{"formula": "La at an Cu site in a-Cu₅₀Ta₅₀", "case": "unweighted average over sites", "xc": "PBEsol on r²SCAN geometries", "remark": "the same calculation in r2SCAN missed its lab check; a learned potential made the glass; some hops differ from the host atom's; only 1 site gave a value; sites were chosen for an easy hop of the host's atom", "vacancy-hop activation energy relative to Cu self-diffusion (migration barrier difference minus binding energy) [eV]": -0.77}
{"formula": "Zn at an Cu site in a-Cu₅₀Zr₅₀", "case": "unweighted average over sites", "xc": "PBEsol on r²SCAN geometries", "remark": "the same calculation in r2SCAN missed its lab check; a learned potential made the glass; some hops end in hardly any well; only 1 site gave a value; sites were chosen for an easy hop of the host's atom", "vacancy-hop activation energy relative to Cu self-diffusion (migration barrier difference minus binding energy) [eV]": -0.26}